First-principles data

| Crystal | Symmetry | System | Functional | Result |
|---|---|---|---|---|
| tetragonal TaSiAs | #129 | germanium atom occupying a silicon lattice site (GeSi), 1-in-8 replacement | AM05 | DOS within ~0.4 eV of EF 0.242 states/eV per atom |
| cubic TiNbCo4 | #216 | neutral niobium-on-titanium antisite defect (NbTi), simulation box of 24 atoms | GGA-PBE | DOS within ~0.4 eV of EF 1.524 states/eV per atom; degree of spin polarisation around EF -9.91 %; maximum spin magnetic moment on a single atom 0.389 Bohr magnetons |